Calculated properties

When the reaction HfCl4 → HfCl3* + Cl* at a full inhibitor layer of acetylacetone (enol) (bound by Hacac → C5H7O2* + ½ H2; 2.5 per nm²) on bare (0001) face of ruthenium (1.57 nm² cell) is calculated with r²SCAN+rVV10 (remark: not checked against measurements; the inhibitors move aside, over an unknown barrier), the transition-state energy (relative to the separated reactants) is -0.62 eV, the activation barrier (from the adsorbed state) is 0.71 eV, the shift of the transition-state energy by the inhibitor (inhibited less uninhibited surface, each at its best site) is 2.20 eV and the reaction energy (from the separated reactants to the adsorbed products) is -1.09 eV.

We ran optB88-vdW//r²SCAN+rVV10 on the reaction [CH3O3S]* + Ru(tmm)(CO)3 → [CH3O3S]Ru(tmm)(CO)2* + CO (Ru(tmm)(CO)3 = tricarbonyl(trimethylenemethane)ruthenium) at a full inhibitor layer of methanesulfonic acid (bound by MeSO3H → CH3SO3* + ½ H2; 5.4 per nm²) on bare (111) face of copper (1.48 nm² cell) (remark: not checked against measurements; an unconfirmed saddle; the reference layer relaxed to a lower form) and found that its transition-state energy (relative to the separated reactants) is 1.27 eV and its activation barrier (from the adsorbed state) is 1.87 eV.